{"compound": "C13H12O5", "space_group": "No. 4", "method": "hybrid DFT (HSE06)", "computed least direct gap [eV]": 4.29, "computed band gap with spin-orbit coupling [eV]": 4.29}
{"compound": "HO3Te", "space_group": "No. 33", "method": "r2SCAN+rVV10", "computed least direct gap [eV]": 3.10, "computed band gap with spin-orbit coupling [eV]": 3.08}
{"compound": "LaHP2O7·3H2O", "space_group": "No. 41", "method": "hybrid DFT (HSE06)", "computed least direct gap [eV]": 7.15, "computed band gap with spin-orbit coupling [eV]": 7.13}
{"compound": "AgCa2FeO3Se", "space_group": "No. 129", "method": "hybrid DFT (HSE06)", "computed least direct gap [eV]": 2.27}
{"compound": "ordered Hg0.25Cd0.75Te", "space_group": "No. 115", "experiment": "Hg0.25Cd0.75Te (alloy, F-43m): optical gap = 1.15 eV (film, electrodeposited as x = 0.72, annealed at 300 C with Hg loss, optical absorption)", "method": "GW (G0W0 from r2SCAN)", "computed least direct gap [eV]": 1.22, "quasiparticle weight at valence top": 0.75, "quasiparticle weight at conduction bottom": 0.78, "computed band gap with spin-orbit coupling [eV]": 0.97, "computed least direct gap with spin-orbit coupling [eV]": 0.97}
{"compound": "sumanene (C21H12)", "method": "hybrid DFT (HSE06)", "computed least direct gap [eV]": 3.60, "computed band gap with spin-orbit coupling [eV]": 3.60}
{"compound": "Rb3S2Te", "space_group": "No. 189", "method": "hybrid DFT (HSE06)", "computed least direct gap [eV]": 1.78, "computed band gap with spin-orbit coupling [eV]": 1.03, "computed least direct gap with spin-orbit coupling [eV]": 1.79}
{"compound": "C12H8N6", "space_group": "No. 14", "method": "hybrid DFT (HSE06)", "computed least direct gap [eV]": 2.85, "computed band gap with spin-orbit coupling [eV]": 2.85}
{"compound": "BrClSeSn2", "space_group": "No. 13", "method": "hybrid DFT (HSE06)", "computed least direct gap [eV]": 1.63, "computed band gap with spin-orbit coupling [eV]": 1.33, "computed least direct gap with spin-orbit coupling [eV]": 1.59}
{"compound": "Cs2I6O18Sn", "space_group": "No. 148", "method": "hybrid DFT (HSE06)", "computed least direct gap [eV]": 4.72, "computed band gap with spin-orbit coupling [eV]": 4.57, "computed least direct gap with spin-orbit coupling [eV]": 4.67}
{"compound": "Al2O4Zn spinel", "space_group": "No. 227", "method": "hybrid DFT (HSE06)", "computed least direct gap [eV]": 5.99, "computed band gap with spin-orbit coupling [eV]": 5.99}
{"compound": "Rb2Te2Zn", "space_group": "No. 72", "method": "hybrid DFT (HSE06)", "computed least direct gap [eV]": 3.01, "computed band gap with spin-orbit coupling [eV]": 2.76, "computed least direct gap with spin-orbit coupling [eV]": 2.76}
{"compound": "Bi2InS6Tl3", "space_group": "No. 12", "method": "hybrid DFT (HSE06)", "computed least direct gap [eV]": 1.64, "computed band gap with spin-orbit coupling [eV]": 1.10, "computed least direct gap with spin-orbit coupling [eV]": 1.27}
{"compound": "Cl5GeY", "space_group": "No. 15", "method": "r2SCAN+rVV10", "computed least direct gap [eV]": 3.55}
{"compound": "BrF2Rb", "space_group": "No. 166", "method": "hybrid DFT (HSE06)", "computed least direct gap [eV]": 4.71, "computed band gap with spin-orbit coupling [eV]": 4.46, "computed least direct gap with spin-orbit coupling [eV]": 4.55}
{"compound": "Bi2O3", "space_group": "P1", "experiment": "Bi2O3 (α, P21/c): band gap = 2.84 eV (powder); Bi2O3 (β, tetragonal, P-421c): band gap = 2.58 eV", "method": "hybrid DFT (HSE06)", "computed least direct gap [eV]": 2.66, "computed band gap with spin-orbit coupling [eV]": 2.33, "computed least direct gap with spin-orbit coupling [eV]": 2.35}
{"compound": "FeH2C8O8F12", "space_group": "No. 2", "method": "hybrid DFT (HSE06)", "computed least direct gap [eV]": 3.93}
{"compound": "Ag2S3Zr", "space_group": "No. 12", "method": "DFT (r2SCAN)", "computed least direct gap [eV]": 1.10}
{"compound": "Cr2K3Te6V", "space_group": "No. 12", "method": "hybrid DFT (HSE06)", "computed least direct gap [eV]": 0.64}
{"compound": "BaO6", "space_group": "No. 15", "method": "hybrid DFT (HSE06)", "computed least direct gap [eV]": 0.67}
{"compound": "Br3GaIn2", "space_group": "No. 71", "method": "r2SCAN+rVV10", "computed least direct gap [eV]": 1.21}
{"compound": "Cl2S5Sb4", "space_group": "No. 62", "method": "hybrid DFT (HSE06)", "computed least direct gap [eV]": 2.40, "computed band gap with spin-orbit coupling [eV]": 2.35, "computed least direct gap with spin-orbit coupling [eV]": 2.35}
{"compound": "F2K3O5Pu2", "space_group": "No. 139", "method": "hybrid DFT (HSE06)", "computed least direct gap [eV]": 2.84}
{"compound": "GaO6Sc3", "space_group": "No. 148", "method": "hybrid DFT (HSE06)", "computed least direct gap [eV]": 6.37, "computed band gap with spin-orbit coupling [eV]": 6.26}